First-principles data

Calculations on an O atom (bonded to 1 In, 1 Ga and 2 Zn; 3.45 Å from the defect) at an O vacancy holding one H (charge +1; as H on metal; the missing O was bonded to 2 In, 1 Ga and 1 Zn; nearest metals Ga at 1.7 Å, In at 2.4 Å, Zn at 2.6 Å, In at 2.8 Å and Zn at 3.2 Å) in amorphous InGaZnO4 with r2SCAN meta-GGA (remark: not checked against measurements; a learned potential made the glass; without the cell's charged background, about 0.2 eV higher per unit of positive charge; with the core hole its sign may differ) yield an O 1s binding energy shift without final-state effects, relative to the O average in the defect-free film of -0.04 eV and an initial-state chemical shift of the O 1s XPS binding energy from the same atom's defect-free value of 0.14 eV.